First-principles data

single substitutional Sn impurity in the surface plane of Ti(0001)
functional: rev-vdW-DF2
remark: magnetic, but relaxed without spin
height h of Sn above the top atoms of the bare surface: 0.54 Å
off-site displacement of Sn: 0.54 Å
d_min(Sn–Ti): 2.96 Å
Bader charge on Sn: -1.21 e
maximum host-atom displacement Δr_max: 0.11 Å